* tetragonal ZrCuSi2 in P4/nmm, tetragonal: PBEsol volume 15.1 Å³/atom
* monoclinic YSc2In3N6 in Cm, monoclinic: PBEsol electron effective mass 0.15 m_e
* SnGe3 in P3m1, +1% biaxial strain in the (11-20) plane: GFN1-xTB (tight binding) energy relative to the unstrained cell 1.822 meV/atom, mean in-plane stress, positive in tension 1.099 GPa
* rhombohedral Ga4Al3P7 in R3m, rhombohedral: GFN1-xTB (tight binding) elastic constant C44 33.13 GPa, Poisson's ratio (Hill average) 0.273, Vickers hardness (empirical estimate) 5.563 GPa, longitudinal speed of sound in a polycrystal 6.166 km/s, transverse speed of sound in a polycrystal 3.445 km/s, elastic Debye temperature 407.3 K
* rhombohedral HfTiO4 in R-3m, rhombohedral: rVV10 hole mass (harmonic mean over directions) 0.657 m_e
* MnGa2S4, 2D form, +1.5% in-plane biaxial strain: PBE magnetic moment 0.63 μB/atom
* monoclinic Ge3C in C2/m, monoclinic, (010) biaxial strain, ε∥ = +2%, ε⊥ = 0: r²SCAN density of states within about 0.2 eV of the Fermi level 0.052 states/eV per atom, energy relative to the unstrained cell 10.58 meV/atom, mean in-plane stress, positive in tension 4.801 GPa
* BaCaCr4O8 in Cmc21: PBE+U lattice constant a 8.338 Å, lattice constant b 16.49 Å, lattice constant c 5.580 Å